Computed values

According to r2SCAN, CaCdF4 [R-3m] has a formation enthalpy of -3.4 eV per atom.
According to r2SCAN, Li3SrMnN3 [R-3] has a density of 3.67 g/cm³, an energy above the lowest-energy combination of other phases of -18 meV/atom and a cohesive energy (E_coh) of 3.78 eV per atom.
At the PBEsol, harmonic level, La2ThO5 [R-3m] (element: Th) shows a lowest zone-centre optic phonon wavenumber calculated with PBEsol (negative when imaginary) of 86 cm^-1, an ω_max(Γ) (PBEsol, no NAC) of 533 cm^-1, a lowest cell-doubling zone-boundary phonon frequency from PBEsol (imaginary frequencies given as negative) of 43 cm^-1, a largest imaginary phonon frequency from PBEsol (shown as negative, 0 if none) of 0 cm^-1, an upper edge of the PBEsol phonon spectrum of 572 cm^-1 and a ⟨ω_ph⟩ from PBEsol of 273 cm^-1.
At the r2SCAN level, PtInSn [F-43m] shows an atomic volume of 22 Å3/atom.
At the r2SCAN level, TiGa4 [Im-3m] (no spin) shows a density of 5.16 g/cm³, a cohesive energy (E_coh) of 3.20 eV per atom and a total density of states (TDOS) at E_F of 0.83 per eV per atom.
At the r2SCAN+rVV10 level, trigonal Li2ZrF6 shows a B_0 of 70 GPa.
According to HSE06, NaHgP [P63/mmc] has a calculated energy band gap of 0.0 eV.
At the r2SCAN level, GdCuF6 [I4/m] shows a calculated energy band gap of 1.9 eV.
According to r2SCAN, Cs3HS2O8 [C2/m] has a density of 3.88 g/cm³, an energy above the lowest-energy combination of other phases of 2 meV/atom and a cohesive energy (E_coh) of 4.22 eV per atom.
According to GW (G0W0@r2SCAN), SrCa2SnS4 [Pmn21] (start: r²SCAN) has a calculated energy band gap of 1.4 eV.
At the HSE06 level, KPtTe2 [C2/m] shows a calculated direct gap E_g^dir of 1.40 eV.
At the r2SCAN level, CaPt6B3 [P-6m2] shows a formation enthalpy of -0.5 eV per atom.